Q: What does r2SCAN give for Ba1 H3 Na1 [No. 221]?
A: The volume per atom is 15 Å³/atom.

Task: estimate the r²SCAN+rVV10 result for Bi4 Cs3 In4 [No. 139].
Answer: plasma frequency anisotropy (ωp,max − ωp,min) 3.84 eV

Q: What does r2SCAN give for NiAs-type NiPb?
A: The enthalpy of formation is 0.1 eV/atom.

Q: What does HSE06 give for F7 Ga1 Rb2 [No. 123]?
A: The net magnetic moment μ is 0.0 μB/atom.

Task: estimate the r2SCAN result for LiBaSn2 [Cmcm].
Answer: mass per unit volume 5.38 g cm⁻³, energy above the lowest-energy combination of other phases 25 meV per atom, cohesive energy (E_coh) 3.17 eV/atom and N(EF) 0.41 per eV per atom

Task: estimate the r2SCAN result for Pa1 Pt3 [No. 194].
Answer: mass per unit volume 18.84 g cm⁻³, energy above the lowest-energy combination of other phases -77 meV per atom, cohesive energy (E_coh) 6.95 eV/atom and N(EF) 0.43 per eV per atom

Task: estimate the r²SCAN+rVV10 result for rhombohedral perovskite mercury titanate [No. 167].
Answer: hole effective mass in the heaviest direction 3.71 m_e, energy separation between the highest and second-highest valence bands at the VBM k-point 0.00 eV, minimum interband spacing to the next-higher band over near-edge electron states 0.46 eV and minimum energy spacing between the highest and second-highest valence bands near the band edge 0.00 eV

Task: estimate the r²SCAN+D4 result for Br1 Cu1 Hg1 Se1 [No. 51].
Answer: minimum energy spacing between the highest and second-highest valence bands near the band edge 0.00 eV, minimum eigenvalue of the hole effective-mass tensor 0.93 m_e, hole effective mass in the heaviest direction 28.25 m_e, energy separation between the highest and second-highest valence bands at the VBM k-point 0.15 eV and averaged effective mass of the heavier carrier type (electron or hole) 2.14 m_e

Task: estimate the r²SCAN+rVV10 result for Te5 Y1 [No. 129].
Answer: transport spin polarization (negative if minority spins dominate) 0.0 %, rms Fermi velocity 12.48 10⁵ m/s, minimum directional plasma frequency 0.53 eV, resistivity scaling figure of merit ρ0 × λ 14.5 10⁻¹⁶ Ω m², ρλ along the best axis 9.7 10⁻¹⁶ Ω m² and largest principal plasma frequency 8.54 eV

Task: estimate the phonons alone in r²SCAN, at 300 K result for Ba1 Ni2 Si1 [No. 194].
Answer: r2SCAN electron mean free path at room temperature 5.2 nm

Q: What does r2SCAN give for Au3 Cs1 S2 [No. 164]?
A: The mass per unit volume is 7.26 g cm⁻³, the energy above the lowest-energy combination of other phases is -35 meV per atom and the cohesive energy (E_coh) is 3.38 eV/atom.

Q: What does r2SCAN give for Ga1 Ge2 Hf3 Tc3 [No. 189]?
A: The mass per unit volume is 11.76 g cm⁻³, the energy above the lowest-energy combination of other phases is 7 meV per atom, the cohesive energy (E_coh) is 6.07 eV/atom and the N(EF) is 0.43 per eV per atom.

Q: What does r2SCAN give for K1 O6 Sb2 Sr1 [No. 123]?
A: The enthalpy of formation is -2.0 eV/atom.

Task: estimate the PBE result for H3 Ir1 Lu1 [No. 221].
Answer: enthalpy of formation -0.4 eV/atom

Q: What does r²SCAN with independent particles and HSE06's gap, at long wavelengths give for O10 P2 Sn5 [No. 5]?
A: The independent-particle birefringence Δn in the long-wavelength limit is 0.102 and the independent-particle refractive index in the long-wavelength limit is 2.05.

Task: estimate the r2SCAN result for Lu3 Mg1 Pd4 [No. 229].
Answer: solar absorptance αs (flat surface) 28 %, plasmonic quality factor −ε1/ε2 at 633 nm 2.14, reflectivity at 633 nm 78 %, light transmittance τv of a layer of thickness 10 nm under daylight illumination 59 %, polarization contrast in reflectance at 633 nm 0 points and imaginary part of the interband dielectric function averaged over 800–2500 nm 29.2

Q: What does r²SCAN+rVV10 give for S4 Sc1 Ta1 [No. 3] (remark: without LO-TO splitting)?
A: The maximum zone-center phonon frequency (no LO-TO splitting) is 378 cm⁻¹.

Task: estimate the HSE06 result for ε-VO(PO4) [Cc].
Answer: calculated band gap 3.3 eV

Task: estimate the r²SCAN, of the electrons alone, at long wavelengths result for delafossite YCuO₂ [No. 166].
Answer: refractive index (RI) 2.152 and birefringence 0.157

Q: What does r2SCAN give for norsethite barium magnesium carbonate [No. 166]?
A: The net magnetic moment μ is 0.0 μB/atom.

Task: estimate the r2SCAN result for NaTl-type LiCd [Fd-3m].
Answer: volume per atom 19 Å³/atom

Q: What does r²SCAN+rVV10 give for CsInSb [P4/nmm]?
A: The volume per atom is 40 Å³/atom.

Task: estimate the r²SCAN, from the optical spectrum result for Al2 Co3 Si4 [No. 164].
Answer: ωp,intra 5.76 eV

Task: estimate the r²SCAN, with a core hole result for Al2 Ca1 Te4 [No. 166] (element: Te).
Answer: average Te 3d5/2 core-electron binding energy (CEBE) in the core-hole approach 572.72 eV and ΔEB of Te 3d5/2 (max − min over sites) 1.32 eV

Q: What does r²SCAN+rVV10, for the best-conducting or the mean polarisation give for C6 Ca1 Li2 P1 [No. 156]?
A: The lowest plasmon energy for the most conductive or the average polarisation is 1.84 eV.

Task: estimate the HSE06 result for Br1 Cl5 Cs2 [No. 14].
Answer: calculated band gap 4.1 eV

Q: What does r2SCAN give for Cd1 In2 P4 Si1 [No. 121]?
A: The volume per atom is 23 Å³/atom.

Task: estimate the r²SCAN+rVV10 with independent particles and HSE06's gap, at long wavelengths result for cubic CsSnBr3 [Pm-3m].
Answer: independent-particle birefringence Δn in the long-wavelength limit 0.000 and independent-particle refractive index in the long-wavelength limit 2.55

Q: What does DD-RSH-CAM with spin-orbit coupling give for Br6 In1 Sc1 [No. 146]?
A: The calculated band gap is 4.9 eV.

Q: What does PBEsol give for As4 Ga5 Si11 [No. 160]?
A: The mean linear thermal expansion coefficient at room temperature (full QHA, PBEsol) is 3.1 10⁻⁶/K and the PBEsol percentage of the other modes' thermal expansion cancelled at room temperature by phonons that stiffen on expansion is 45 %.

Q: What does PBE give for Fe3 Ga1 Rh2 [No. 164]?
A: The enthalpy of formation is -0.2 eV/atom.

Task: estimate the r²SCAN+rVV10 result for Br2 I2 In1 K1 [No. 9].
Answer: mass per unit volume 3.84 g cm⁻³, energy above the lowest-energy combination of other phases 17 meV per atom and cohesive energy (E_coh) 2.73 eV/atom